Calculated properties

compound; system; method; remark; forward barrier from the adsorbed state [eV]; E_TS (relative to separated reactants) [eV]; E_a,rev [eV]
amorphous SiO2 with a surface OH concentration of 4.1 × 10¹⁴ cm⁻²; "etch step (*O)2Si(OH)2 + HCOOH(g) → (*O)Si(OCHO)(OH)2 + *OH (HCOOH breaking the Si-O back bond; once the site has reacted with 1 H2O), at the Si that starts bonded to O at 1.61, O at 1.63, O at 1.63 and O at 1.63 Å, whose 1.63 Å bond breaks, 1.45 nm² cell"; RPBE//r2SCAN+rVV10; "r2SCAN+rVV10 missed its lab check on barriers; one patch of a glass that a learned potential made; one site of one small amorphous model; the surface is metastable, as it has a lower form"; 1.61; 1.38; 0.98